{"compound": "ZnGaON", "space_group": "P3m1, #156", "method": "HSE06", "remark": "or more", "smallest HSE06-calculated vertical energy difference between the electron band and the next band near the CB edge [eV]": 3}
{"compound": "BiSbS3", "space_group": "Pnma, #62", "system": "carriers: electrons", "method": "HSE06", "smallest HSE06-calculated vertical energy difference between the electron band and the next band near the CB edge [eV]": 0.49, "smallest HSE06 direct gap between the first and second conduction bands near the band edge (up to 5 eV) [eV]": 0.49, "in-plane averaged me* (HSE06) [m_0]": 0.79}
{"compound": "bixbyite diindium trioxide", "system": "carriers: electrons", "method": "HSE06", "remark": "or more", "smallest HSE06-calculated vertical energy difference between the electron band and the next band near the CB edge [eV]": 3}